orthorhombic LaZn2GeP in No. 63 by r2SCAN → volume per atom 21 Å^3/atom
rhombohedral PdAu in No. 166, -1.5% biaxial strain in the (11-20) plane by PET-OMAD-S (machine-learned potential) → E(ε) − E(0) 4.731 meV atom⁻¹, ⟨σ∥⟩ (tension positive) -3.211 GPa
monoclinic C6H8N2 in No. 14, at 6 GPa by HSE06+D3(BJ) → theoretical Eg^dir 3.789 eV
monoclinic Cu4ZnAl in No. 12 by r2SCAN (remark: doubtful: it relaxed to a cell whose proportions differ from the given one's by over 8%; without LO-TO splitting) → highest phonon wavenumber at q = 0 (without LO–TO splitting) 310 1/cm
rhombohedral ZnGa2SnO6 in No. 146, +2% uniaxial strain along [11-20] by PBEsol → volume per atom 11 Å^3/atom
rhombohedral SnCd4SSe4 in No. 160 by r²SCAN+rVV10 → volume per atom 23 Å^3/atom
orthorhombic Zn3SeTe2 in No. 21, +1.5% biaxial strain in the (001) plane, other dimensions held by AM05 (remark: doubtful: the gap is so narrow that the bands may be crossed or inverted) → theoretical Eg^dir 0.106 eV
triclinic C16H4Cl4N4 in No. 2, -0.5% biaxial strain in the (001) plane by PBE0 → theoretical band gap 3.0 eV